First-principles data

According to DFT-HSE06, the (111) surface of Rb2PdF6 (Fm-3m) (4.9 Å film) has an electron affinity χ of 3.67 eV.